At the DFT-PBEsol level, Si3CGe2 (P3m1) (under biaxial strain of -1% in the (10-10) plane) shows a density of states within about 0.2 eV of the Fermi level of 0.144 states/eV per atom, an energy relative to the unstrained cell of 2.250 meV/atom and a mean in-plane stress, positive in tension of -2.070 GPa.

At the MACE-MPA-0 (machine-learned potential) level, TiNiSi4 (P4/mmm) (remark: without LO-TO splitting) shows a top optical phonon of 344 cm⁻¹.

At the DFT-HSE06 level, Sr2NiTeO6 (I4/m) (remark: not the ground state) shows a largest spin moment on one atom of 1.716 μB.

According to DFT-r2SCAN, AuIn (Cm) has an energy of formation of -0.1 eV per atom. Experiment gives AuIn (phase not stated) a formation enthalpy of -10.8 kcal/mol, or -0.234 eV/atom (298.15 K).